formula	system	theory	remark	result
gas-phase protonolysis TS for CrO₂Cl₂ + HCOOH → CrO₂(HCOO)Cl + HCl	singlet-state reaction	ωB97X-D3(BJ)	-	imaginary frequency magnitude 249 1/cm; sum of Hirshfeld charges on the atoms of the first reactant 0.01 e
capture of a free electron by vapor-phase GeF₂(NH₂) with dissociation to GeF₂⁻ + NH₂	-	PBE0-D3(BJ)//ωB97X-D3(BJ)	not checked against measurements	thermodynamic threshold (T = 0 K) 0.59 eV
GaN(0001), with OH on three in four of the top Ga atoms and H2O on the rest	reaction O-H* + HfCl4 → O-HfCl3* + HCl (first ligand exchange), 1.05 nm² cell	ωB97M-V//r2SCAN+rVV10	not checked against measurements; other bonds change too; the polar slab has an unscreened field	precursor-state adsorption energy before reaction (negative = bound) -2.40 eV; E(separated products) − E(separated reactants) -1.61 eV; reaction energy from separated reactants to adsorbed products, before desorption -1.91 eV; desorption energy of the gaseous product 0.30 eV
W substituting for Ti at the (011) twin boundary in C54 TiSi2	3.53 solute atoms per nm², with a the shortest axis and c the longest	r2SCAN + Landauer transport	this method missed its lab check on pure metals' clean boundaries; the solute hardly binds there; the solute's site lies off the boundary plane; may not be converged	change in specific resistance relative to the clean grain boundary 0.568 fΩ m²; Sharvin-corrected specific resistance 1.39 fΩ m²; average reflection probability R 46.0 %; Landauer conductance per unit area 0.3300 ×10¹⁵ S/m²
Co(0001) (clean surface)	surface Co atom (bonded to 9 Co, and to O of the adsorbate; 0.2 Å above the adsorbate-free surface's top heavy atom) beside intact adsorbed iPrOH, at a coverage of 1.19/nm²	r2SCAN+rVV10	-	smallest bond length d(Co–Co) 2.48 angstrom; longest Co–Co bond 2.50 angstrom; distance from surface Co to the bonded O atom of the adsorbate 2.14 angstrom
elementary step *Ti(NH₂)Br → *Ti(HBr)(NH) on the N/Ti-terminated (100) surface of TiN	-	harmonic transition-state theory on optB88-vdW//rev-vdW-DF2	the same calculation in rev-vdW-DF2 missed its lab check on barriers	log₁₀ of the forward rate constant kf (s⁻¹) at 200 °C -18.0; log₁₀ of the forward rate constant kf (s⁻¹) at 300 °C -12.2; log₁₀ of the forward rate constant kf (s⁻¹) at 400 °C -8.2; decadic logarithm of the backward rate coefficient in s⁻¹ at 300 °C 11.2
F-Si(111) surface with each top Si atom singly terminated	etch step (*Si)3SiF + NH3(g) → (*Si)3Si(NH2) + HF(g) (NH3 replacing F), simulation cell of 1.15 nm²	r2SCAN+rVV10	its k-points omit Γ, so the gap may be too wide	vacuum-aligned HOMO level of the starting slab -6.83 eV; lowest unoccupied level of the slab relative to the vacuum level before reaction -5.53 eV; position of the slab's highest occupied electronic level after the step and loss of any gaseous product (vacuum level set to zero) -6.27 eV; vacuum-referenced energy of the slab's lowest unoccupied state after reaction and desorption of any volatile product -4.96 eV
Sc:ZrO₂ in the antipolar Pbca phase, 6.25 cation% Sc, with compensating V_O on 1.56% of O sites	film constrained in plane to the (111) net of the polar phase, biaxially strained by -2%, own lowest-energy orientation, alloy modeled by one Zr₃₀Sc₂O₆₃ SQS	r2SCAN+rVV10	-	average AIM (Bader) charge of Sc 2.11 e; average AIM (Bader) charge of Zr 2.68 e; average AIM (Bader) charge of O -1.34 e
non-crystalline Ga-Zn oxide of metal composition Ga:Zn = 1:5	Zn atom (bonded to 4 O; 3.33 Å from the defect) at interstitial H (charge -1; as H on metal; nearest metals Zn at 1.7 Å, Zn at 1.8 Å, Zn at 2.6 Å, Zn at 3.3 Å and Zn at 3.3 Å)	r²SCAN	such values missed their lab check; a learned potential made the glass; usually not the lowest form at this charge	zinc-67 quadrupolar coupling C_Q -19.3 MHz; asymmetry parameter η of the electric field gradient tensor 0.45
Si (Fd-3m) with Ge on 1.85% of the Si sites (9.2×10²⁰ cm⁻³)	periodic array of neutral dopants, at the undoped r2SCAN lattice, no spin-orbit coupling	HSE06 on r2SCAN geometries	this method missed its lab check	theoretical energy gap change due to doping, between the band edges of host character -0.008 eV
bare RuAl (110) substrate	Ti atom (in Br3Ti; bonded to 3 Br, and to Ru and 2 Al of the surface) of reacted TiBr4 (split into Br3Ti (on Al and Ru) and Br (on Ru)), at a coverage of 1.00/nm²	r2SCAN ΔSCF on r2SCAN+rVV10 geometries	its lab check passed, but had no case like this; its calibration, in a metal, may not carry over; other products may be lower; less sure for a transition metal in a compound	Ti 2p3/2 BE (vs. EF, one-point calibration to experiment) 454.57 eV
HI adsorbed on Al/Ni-terminated NiAl(110)	-	rev-vdW-DF2	some starts fell apart, so it may be short-lived	ΔE_ZPE,ads -0.04 eV; total net Bader charge summed over the adsorbate atoms -0.19 e; work function change upon adsorption at one adsorbate per 0.94 nm² 0.39 eV; ω_max of the adsorbate (harmonic) 1174 1/cm